With DD-RSH-CAM, we obtain for interstitial W in cubic Sc2O3 (Ia-3) a nearest-neighbor W-O distance (charge state 0) of 2.18 angstrom.

Calculations on interstitial W in rhombohedral LaAlO3 (R-3c) with DD-RSH-CAM yield a nearest-neighbor W-O distance (charge state +2) of 1.96 angstrom, a nearest-neighbor W-O distance (charge state +1) of 2.04 angstrom, a nearest-neighbor W-O distance (charge state 0) of 2.06 angstrom, a nearest-neighbor W-O distance (charge state -1) of 2.13 angstrom and a nearest-neighbor W-O distance (charge state -2) of 2.21 angstrom.